PBE predicts that Pd substituting for Ru in Ru2IrAg (Pmmm) (25% Pd) has an a-axis lattice constant of 2.750 Å, a b-axis lattice constant of 3.859 Å, a unit cell dimension c of 5.681 Å, an average distance from the dopant site to its 12 nearest neighbors of 2.788 Å and a relative variation of the volume per atom of 0.933 %.
MACE-MPA-0 (machine-learned potential) predicts that tetragonal Bi2Fe2Rb (I4/mmm, #139) has a min. optical phonon freq. at Γ (imag. as negative) of 38.80 1/cm.
PBEsol predicts that monoclinic TiSiN2O (Cm, #8) has a V/N of 13.0 Å³/atom.
PBEsol predicts that a free-standing 2D crystal of MoReWS3Se3 (remark: doubtful) has a workfunction of 4.22 eV.
PET-OMat-S (machine-learned potential) predicts that cubic Ru2TaTi (Fm-3m, #225) has a V/N of 15.3 Å³/atom.
optB88-vdW gives a (110)-oriented surface of orthorhombic ordered Hf0.5Ti0.5Si2 (F222, #22) (film thickness 4.2 Å) a DOS near E_F (about ±0.2 eV) of 0.429 states/eV per atom.
r2SCAN predicts that O substituting for N (site 2 of 7) in Sc2In3Al2N7 (R3m) (4.76% O) has an a-axis lattice constant of 3.152 Å, a unit cell dimension c of 54.24 Å, an average distance from the dopant site to its 6 nearest neighbors of 2.291 Å and a relative variation of the volume per atom of 0.320 %.
r2SCAN gives bismuth incorporated on the germanium sublattice (BiGe) in orthorhombic ordered Ge0.5Si0.5O2 (Cmmm, #65) (site fraction 1/4) (remark: doubtful) a net spin magnetic moment per cell of 0.500 μB and a highest spin moment of any atom of 0.125 μB.